{"formula": "the reaction CH3OH* → CH2OH* + H* on Mo(321) precovered with 2.7 CH2CHCH2 per nm²", "case": "1.11 nm² cell", "xc": "harmonic transition-state theory on RPBE//rev-vdW-DF2", "remark": "the layer rearranges into a higher form than its reference, and a lower one may exist; any barrier to entering the layer is left out", "log10(sr) at 300 °C, with sr the reactive sticking coefficient without blocking by the layer": -13.2}
{"formula": "CH3CH(CH3)OH(ads) → CH3C(CH3)OH(ads) + H(ads) on Ru(0001) at a PF3 precoverage of 2.9 nm⁻²", "case": "in-plane cell area 1.02 nm²", "xc": "harmonic transition-state theory on RPBE//rev-vdW-DF2", "remark": "any barrier to entering the layer is left out; may be too fast, as any rise to the separated fragments isn't counted", "log10(sr) at 300 °C, with sr the reactive sticking coefficient without blocking by the layer": -14.6}
{"formula": "the reaction N2H4* → 2 NH2* on Ir(111) precovered with 1.9 hfac per nm²", "case": "1.61 nm² cell, hfac: hexafluoroacetylacetonate", "xc": "harmonic transition-state theory on optB88-vdW//rev-vdW-DF2", "remark": "the same calculation in rev-vdW-DF2 missed its lab check on clean surfaces' barriers; the barrier may be too low, as DFT didn't follow the whole path; any barrier to entering the layer is left out", "log10(sr) at 300 °C, with sr the reactive sticking coefficient without blocking by the layer": 0.0}
{"formula": "Rh(CH2CHCH2)(CO)2* dissociation into Rh(CH2CHCH2)(CO)* and CO* on O-precovered Rh(111) (7.9 O/nm²)", "case": "in-plane cell area 1.01 nm²", "xc": "harmonic transition-state theory on optB88-vdW//rev-vdW-DF2", "remark": "the same calculation in rev-vdW-DF2 missed its lab check on clean surfaces' barriers; the saddle has no imaginary mode on a rigid slab; the layer rearranges into a higher form than its reference, and a lower one may exist; the search may have missed a lower arrangement of the layer; may be too fast, as any rise to the separated fragments isn't counted", "log10(sr) at 300 °C, with sr the reactive sticking coefficient without blocking by the layer": 0.0}